## V$_2$HfSi [Fm$\bar{3}$m, #225], (110) facet, 8.6 Å film
PBEsol results
remark: doubtful
density of states within about 0.2 eV of the Fermi level: 1.149 states/eV per atom

## Nb$_2$C [Pnma, #62], (100) facet, 5.4 Å film
optB88-vdW results
density of states within about 0.2 eV of the Fermi level: 1.026 states/eV per atom

## δ-HfN, (001) facet, 6.8 Å film
PBE results
density of states within about 0.2 eV of the Fermi level: 0.329 states/eV per atom

## CoAuSb4 [P2/m], (110) surface, 9.5 Å film
PBE results
density of states within about 0.2 eV of the Fermi level: 0.367 states/eV per atom